DFT results

DFT (PBEsol) run on RhNiZnGa [F-43m, cubic] finished: calculated band gap = 0.00 eV
hybrid DFT (HSE06) run on ordered ZrRhSb0.25As0.75 [P-43m, cubic] finished: calculated smallest direct gap = 1.780 eV, hole mass (harmonic mean over directions) = 0.332 m_e
MACE-MPA-0 (machine-learned potential) run on ordered LiGaS1.5Te0.5 [C2, monoclinic] finished: bulk modulus = 36 GPa
r²SCAN+rVV10 run on RhMnNi2Se8 [C2/m, monoclinic], at 1 GPa (remark: not the ground state) finished: lattice constant a = 12.44 Å, lattice constant b = 7.149 Å, lattice constant c = 5.066 Å, density = 6.684 g/cm³, mean distance to the nearest neighbour = 2.402 Å, shortest distance from Rh to its first shell of neighbours = 2.450 Å
DFT (PBEsol) run on Cs2Rb2KCuSb2 [R-3m, rhombohedral] finished: hole mass (harmonic mean over directions) = 1.440 m_e, shear modulus (Hill average) = 5.74 GPa, Young's modulus (Hill average) = 15.29 GPa, elastic constant C11 = 28.63 GPa, elastic constant C12 = 12.39 GPa
DFT (PBEsol) run on V2FeCo3 [C2] finished: volume = 11.0 Å³/atom
r²SCAN+rVV10 run on Sn6H18F2N2Pd [C2/m, monoclinic] finished: calculated smallest direct gap = 2.452 eV
DFT (PBEsol) run on LaAgO2 [P63/mmc, hexagonal], on the lattice of GdAgO2 finished: calculated smallest direct gap = 3.078 eV